Calculated properties

Crystal & Symmetry & Case & Functional & Result \\
\hline
ordered Hf$_{0.5}$Zr$_{0.25}$Ti$_{0.25}$O$_2$ & No. 21 & +1.5% biaxial strain in the (001) plane, other dimensions held & r²SCAN & conduction-band effective mass 1.04 m_e \\
TaTiIr$_4$ & No. 216 & - & PET-MAD-S 1.6 (machine-learned potential) & enthalpy of formation -0.36 eV atom⁻¹ \\
Ba$_2$TiSnO$_6$ & No. 25 & - & PBE & length of lattice vector a 4.110 Å; cell parameter along the b axis 8.165 Å; lattice constant c 4.195 Å; calculated density 6.336 g/cm^3; mean nearest-neighbor separation 2.155 Å; shortest Sn–neighbor distance in the first coordination shell 2.055 Å \\
CuAu-ordered Al$_{0.5}$In$_{0.5}$As & - & -0.8% uniaxial strain along [110] & PBEsol & lowest zone-center optical phonon frequency (negative if imaginary) 67.43 cm-1 \\